r²SCAN run on LaLu3W6O24 (P1) finished: average distance from Lu to its 8 nearest neighbors = 2.340 angstrom